compound  case  method  remark  result
oxygen vacancy in 5:1:6 amorphous In-Ga-Zn oxide (In:Ga:Zn cation ratio)  E_F at the CBM, referenced to ½O2  DD-PBE0  a learned potential made the glass; not checked against measurements  SD over samples of E_f,min + E_m,LR, q = +2 0.31 eV
an O vacancy in amorphous Ga2O3  Fermi level at the conduction band minimum, against ½O2  HISS  a learned potential made the glass; not checked against measurements  SD over samples of E_f,min + E_m,LR, q = +2 0.29 eV
oxygen vacancy in 3:1:1 amorphous In-Ga-Zn oxide (In:Ga:Zn cation ratio)  E_F at the CBM, referenced to ½O2  HSE06 (relaxed in HSE06)  a learned potential made the glass; not checked against measurements  SD over samples of E_f,min + E_m,LR, q = +2 0.27 eV
oxygen vacancy in amorphous indium–zinc oxide (In:Zn atomic ratio 2:1)  E_F at the CBM, referenced to ½O2  r2SCAN meta-GGA  a learned potential made the glass; not checked against measurements  SD over samples of E_f,min + E_m,LR, q = +2 0.14 eV
O vacancy in a-In2O3  E_F at the CBM, referenced to ½O2  HSE06 (relaxed in HSE06)  a learned potential made the glass; not checked against measurements  SD over samples of E_f,min + E_m,LR, q = +2 0.27 eV
H_i in low-density a-InGaZnO4 (ρ = 5.24 g/cm³)  E_F at the CBM, referenced to ½H2  HSE06 (relaxed in HSE06)  a learned potential made the glass; the activation energy is too high, to judge by measurements  SD over samples of E_f,min + E_m,LR, q = +1 0.14 eV
oxygen vacancy in 1:1:4 amorphous In-Ga-Zn oxide (In:Ga:Zn cation ratio)  E_F at the CBM, referenced to ½O2  DD-PBE0  a learned potential made the glass; not checked against measurements  SD over samples of E_f,min + E_m,LR, q = +2 0.17 eV
hydrogen interstitial defect in amorphous In-Ga-Zn oxide of metal composition In:Ga:Zn = 2:3:1  E_F at the CBM, referenced to ½H2  HISS  a learned potential made the glass; the activation energy is too high, to judge by measurements  SD over samples of E_f,min + E_m,LR, q = +1 0.14 eV
hydrogen interstitial defect in amorphous In-Ga-Zn oxide of metal composition In:Ga:Zn = 2:2:1  E_F at the CBM, referenced to ½H2  HSE06 (relaxed in HSE06)  a learned potential made the glass; the activation energy is too high, to judge by measurements  SD over samples of E_f,min + E_m,LR, q = +1 0.10 eV
oxygen vacancy in 2:1:3 amorphous In-Ga-Zn oxide (In:Ga:Zn cation ratio)  E_F at the CBM, referenced to ½O2  DD-PBE0  a learned potential made the glass; not checked against measurements  SD over samples of E_f,min + E_m,LR, q = +2 0.33 eV
oxygen vacancy in 3:1:2 amorphous In-Ga-Zn oxide (In:Ga:Zn cation ratio)  E_F at the CBM, referenced to ½O2  HSE06 (relaxed in HSE06)  a learned potential made the glass; not checked against measurements  SD over samples of E_f,min + E_m,LR, q = +2 0.25 eV
an O vacancy in amorphous In-Ga oxide (In:Ga = 1:1)  Fermi level at the conduction band minimum, against ½O2  r2SCAN meta-GGA  a learned potential made the glass; not checked against measurements  SD over samples of E_f,min + E_m,LR, q = +2 0.20 eV